rev-vdW-DF2 gives the dissociation of adsorbed MoO2I2 into adsorbed MoOI2 and O on Si-precovered Mo(110) (10.7 Si atoms per nm²) (1.12 nm² cell) (remark: the surface itself rearranges; the layer rearranges into a higher form than its reference, and a lower one may exist; DFT didn't follow the whole path; a reactant or product has no intact minimum) a d_TS(Mo-O), breaking bond of 2.28 Å, a TS imaginary mode frequency with a frozen slab (absolute value) of 25 cm^-1 and a q_Bader(ads) at the TS of -2.81 e.